Crystal; Symmetry; System; Method; Remark; Result; measured
Mg3NBi; Pm-3m; -; PBEsol; -; "hole mass (harmonic mean over directions) 0.114 m_e; shear modulus (Hill average) 58.25 GPa; Young's modulus (Hill average) 140.0 GPa; elastic constant C11 139.0 GPa; elastic constant C12 48.00 GPa"; -
SnSi₃S₈; P4̄; -; r2SCAN; doubtful; hole mass (harmonic mean over directions) 1.349 m_e; -
Si₃C₂; Cm; -1.6% biaxial strain in the (001) plane; PET-OMAD-S (machine-learned potential); -; lowest optical phonon at the zone centre (negative if imaginary) 151.3 cm⁻¹; -
InAu₂Cu; P4/mmm; -; PBEsol; -; volume 16.6 Å³/atom; -
3C-aluminum nitride; -; +0.75% uniaxial strain along [111]; GW (G0W0 from HSE06); -; calculated band gap 5.32 eV; unstrained AlN (zinc blende, F-43m): band gap = 5.34 eV (indirect)
Sn₂Eu₃Se₂Te₃; R3m; -; HSE06; -; net magnetic moment 2.10 μB/atom; -
In2GaAl2N5; R3m; -; PBEsol; -; lowest optical phonon at the zone centre (negative if imaginary) 59.63 cm⁻¹; -
NiNbSrAs₂; I4̄m2; -; LDA; doubtful: it includes the strain energy of another functional's geometry; formation energy -0.69 eV/atom; -
Cs₄H₄SeS₃; Cm; -; PBEsol; doubtful: the cell and its end members may not have kept one structure; energy of mixing from CsHS and CsHSe in the P21/m structure 1.655 meV/atom; -
AgCu2Br4; I-4; -; PBEsol; -; "elastic constant C33 25.66 GPa; elastic constant C44 12.02 GPa; Poisson's ratio (Hill average) 0.323; longitudinal speed of sound in a polycrystal 2.381 km/s; transverse speed of sound in a polycrystal 1.217 km/s; elastic Debye temperature 137.5 K"; -
GaInZn₂; P4/mmm; -; SG4; -; density of states within about 0.2 eV of the Fermi level 0.346 states/eV per atom; -
HfSeS; P3m1; 1 + 1 superlattice; rev-vdW-DF2; -; "mean lattice thermal conductivity at 300 K 10.23 W/(m K); lattice thermal conductivity across the c axis at 300 K 13.95 W/(m K); mean lattice thermal conductivity at 300 K with a single isotope of each element 10.33 W/(m K)"; -